* Ca1 F4 Zn1 [P4/mmm, #123]: rSCAN (remark: doubtful: it includes the strain energy of another functional's geometry) CaF₂–ZnF₂ mixing energy (Fm-3m endmembers as reference) 42.01 meV atom⁻¹
* CaZn3F8 [Pm-3m]: revPBE (remark: doubtful: the cell and its end members may not have kept one structure) CaF₂–ZnF₂ mixing energy (Fm-3m endmembers as reference) 13.97 meV atom⁻¹
* Ca3ZnF8 [Pm-3m]: SevenNet-0 (machine-learned potential) (remark: doubtful: the cell and its end members may not have kept one structure) CaF₂–ZnF₂ mixing energy (Fm-3m endmembers as reference) 18.89 meV atom⁻¹